DFT results

formula & space group & functional & result \\
\hline
Sr3InRhO6 & R-3c & r2SCAN & dE_g/dP 35.7 meV/GPa; calculated volumetric deformation potential of the energy gap -4.30 eV; calculated dE_g^dir/d ln V -4.57 eV; B 120 GPa \\
Pb7SnTe8 & Fm-3m & r²SCAN+rVV10 & dE_g/dP -60.6 meV/GPa; calculated volumetric deformation potential of the energy gap 2.73 eV; B 45.1 GPa \\
jarosite (KFe$_{3}$S$_{2}$O$_{14}$H$_{6}$) & - & r²SCAN+U & dE_g/dP -28.0 meV/GPa; calculated volumetric deformation potential of the energy gap 1.36 eV; calculated dE_g^dir/d ln V 1.43 eV; volume dependence of the magnetic moment, ∂ln m/∂ln V 0.04; B 48.6 GPa \\
ScCuSrTe$_{3}$ & P2$_{1}$/m, monoclinic & r²SCAN+rVV10 & dE_g/dP -20.7 meV/GPa; calculated volumetric deformation potential of the energy gap 0.90 eV; calculated dE_g^dir/d ln V 0.90 eV; B 43.2 GPa \\